DFT results

Li3InRh2O6 [C2/m] was studied in HSE06, where its calculated energy band gap equals 3.61 eV.

Ba2Cd2P3 [C2/m] was studied in HSE06, where its calculated energy band gap equals 0.88 eV.

K3Pu2ZrSe6 [C2/m] was studied in r2SCAN+rVV10, where its calculated energy band gap equals 0.00 eV.

Ir2Ga2Si [P-3m1] was studied in r2SCAN, where its calculated energy band gap equals 0.00 eV.

Within r2SCAN, Hf2MnCo [P4/mmm] is found to have a calculated energy band gap of 0.00 eV.

Fr2RhO3 [Cmcm] was studied in HSE06, where its calculated energy band gap equals 2.02 eV.

Within r2SCAN, RbPuO4 [P21/c] is found to have a calculated energy band gap of 1.80 eV.

Zr8Fe2Pd [C2/m] was studied in r2SCAN, where its calculated energy band gap equals 0.00 eV.

Ba3In2Ge3 [Cmcm] was studied in r2SCAN, where its calculated energy band gap equals 0.00 eV.

Within HSE06, Sr4CrNb3O12 [Im-3m] is found to have a calculated energy band gap of 0.00 eV.

SrZn3Ge2 [C2/m] was studied in HSE06, where its calculated energy band gap equals 0.00 eV.

MgScHfS4 [Imma] was studied in r2SCAN, where its calculated energy band gap equals 0.00 eV.

Within GW (G0W0@r2SCAN), BiScSe3 [P21/m] is found to have a calculated energy band gap of 1.82 eV.

CuInTiTe3 [Cmcm] was studied in HSE06, where its calculated energy band gap equals 0.00 eV.

Within HSE06, LaAs2 (lanthanum diarsenide) [P21/c] is found to have a calculated energy band gap of 0.40 eV.

Within HSE06, Lu2Mo3O12 (lutetium molybdate) [P-421m] is found to have a calculated energy band gap of 4.98 eV.

Within HSE06, KInZrCl6 [P-31c] is found to have a calculated energy band gap of 3.08 eV.

CsBiSnI6 [P312] was studied in HSE06, where its calculated energy band gap equals 2.76 eV.

Mg(ClO4)2·4H2O [C2/m] was studied in HSE06, where its calculated energy band gap equals 7.64 eV.

Rb2NaTiF6 [Immm] was studied in GW (G0W0@r2SCAN), where its calculated energy band gap equals 4.65 eV.

LaBi3Fe4O12 [Pm] was studied in HSE06, where its calculated energy band gap equals 3.10 eV.

InOsO4 [P21/c] was studied in r2SCAN, where its calculated energy band gap equals 0.48 eV.

Within HSE06, Cs2WSCl5 [I4mm] is found to have a calculated energy band gap of 2.04 eV.

Within r2SCAN+U, KMg2MoF8 [C2/m] is found to have a calculated energy band gap of 4.55 eV.